compound, case, method, Ga-N distance to the leaving ligand in the reactant [Å], total Wiberg-Mayer bond order to the leaving ligand, relaxed force constant of the bond that breaks [N/m], Bader charge on the leaving ligand in the reactant [e], electronic dissociation energy to unrelaxed fragments [kJ/mol]
gas-phase reaction GaMe3(py) → GaMe3 + pyridine, py: pyridine, PBE0-D3(BJ), 2.160, 0.40, 72, 0.09, 100
gas-phase reaction GaF3(NMe3) → GaF3 + NMe3, -, PBE0-D3(BJ), 2.030, 0.44, 151, 0.19, 223